Simulation summary

[GGA-PBEsol] SnIrHfLi (No. 216): cell volume per atom = 16.4 Å³ per atom
[GGA-PBEsol] Bi2NbHf3P2 (No. 156): cell volume per atom = 20.3 Å³ per atom